Simulation summary

crystal; space group; method; result; experiment
LiCu2TaTe4; P-42m; DFT-r2SCAN; "density 5.87 g/cm³; energy above competing phases 14 meV/atom; cohesive energy 3.78 eV/atom"; -
CsPbPd3Te2; R-3m, no. 166; DFT-r2SCAN; "density 6.61 g/cm³; energy above competing phases 93 meV/atom; cohesive energy 3.42 eV/atom; states at Fermi level 0.41 per eV per atom"; -
CdF6Hf; R-3, no. 148; DFT-r2SCAN; "density 4.91 g/cm³; energy above competing phases 22 meV/atom; cohesive energy 5.05 eV/atom"; -
AlAu7Cu2O2Pt; P3m1, no. 156; DFT-r2SCAN; "density 15.37 g/cm³; energy above competing phases 40 meV/atom; cohesive energy 4.28 eV/atom; states at Fermi level 0.24 per eV per atom"; -
SrBiI; I4/mmm; r2SCAN+rVV10; "density 6.69 g/cm³; energy above competing phases -37 meV/atom; cohesive energy 3.35 eV/atom; states at Fermi level 0.18 per eV per atom"; -
BiCl6NaTl2; Fm-3m, no. 225; r2SCAN+rVV10; "density 4.78 g/cm³; cohesive energy 3.00 eV/atom"; -
SiP; F-43m; DFT-r2SCAN; "density 2.67 g/cm³; energy above competing phases 425 meV/atom; cohesive energy 3.78 eV/atom; states at Fermi level 0.79 per eV per atom"; SiP (Cmc21): density = 2.4 g/cm³ (powder)
Bi2ClCsF6; P-3m1, no. 164; r2SCAN+rVV10; "density 6.57 g/cm³; energy above competing phases 48 meV/atom; cohesive energy 3.81 eV/atom"; -
moly disulfide; P63/mmc, no. 194; r2SCAN+D4; density 4.48 g/cm³; density = 5.06 g/cm³ (molybdenite)
GeLi; I41/amd, no. 141; DFT-r2SCAN; "density 4.21 g/cm³; energy above competing phases 34 meV/atom; cohesive energy 3.00 eV/atom; states at Fermi level 0.20 per eV per atom"; GeLi (I41/a): density = 3.75 g/cm³
PbPt2Y; P63/mmc, no. 194; DFT-r2SCAN; "density 13.53 g/cm³; energy above competing phases 54 meV/atom; cohesive energy 5.44 eV/atom; states at Fermi level 0.48 per eV per atom"; -
lithium trifluoroberyllate; R-3, no. 148; r2SCAN+rVV10; "density 2.03 g/cm³; energy above competing phases 60 meV/atom; cohesive energy 4.99 eV/atom"; -